Calculated properties

crystal  system  method  remark  Co-C distance in the transition state (breaking bond) [Å]  net Bader charge on the adsorbate in the transition state [e]  zero-point correction to the forward barrier [eV]
Co(CO)4* dissociation to Co(CO)3* + CO* on Si-precovered CoSi(100) (Co/Si termination, 13.7 Si adatoms nm⁻²)  1.17 nm² of surface per periodic cell  rev-vdW-DF2  the saddle has no imaginary mode on a rigid slab; the surface itself rearranges  2.99  -2.51  -0.02